DFT results

At the DFT (PBEsol) level, trigonal Ti3Ni2 (space group P-3m1) shows a Drude plasma energy (along c) of 3.355 eV, a resistivity times mean free path, ρλ (mean over directions) of 10.55 10⁻¹⁶ Ω m², a resistivity times mean free path, ρλ (in the basal plane) of 10.47 10⁻¹⁶ Ω m², a resistivity times mean free path, ρλ (along c) of 10.71 10⁻¹⁶ Ω m², a Poisson's ratio (Hill average) of 0.391 and a longitudinal speed of sound in a polycrystal of 5.627 km/s.

At the DFT (PBEsol) level, hexagonal AlHfC2 (space group P-6m2) shows a Drude plasma energy (along c) of 7.594 eV, a resistivity times mean free path, ρλ (mean over directions) of 9.117 10⁻¹⁶ Ω m², a resistivity times mean free path, ρλ (in the basal plane) of 20.44 10⁻¹⁶ Ω m², a resistivity times mean free path, ρλ (along c) of 4.325 10⁻¹⁶ Ω m², a Poisson's ratio (Hill average) of 0.334 and a longitudinal speed of sound in a polycrystal of 5.882 km/s.

At the RPBE level, AlB2-type ZrB2 (space group P6/mmm) (under 10 GPa) (remark: doubtful) shows a Drude plasma energy (along c) of 4.388 eV.

At the DFT (PBEsol) level, hexagonal HfB2 (space group P6/mmm) (lattice parameters set to TiB2 values) (remark: doubtful) shows a Drude plasma energy (along c) of 4.556 eV.